Simulation summary

La3RhAu, (110) film, about 12 Å thick (on the ordered crystal's own axes), with Ce for the outermost La / DFT-PBEsol / magnetic moment: 0.18 μ_B/atom
PdIr₄Nb₅ (No. 123), (101) surface plane, 11.2 Å film / SOGGA (remark: doubtful: it includes the strain energy of another functional's geometry) / surface energy γ: 3.07 J/m^2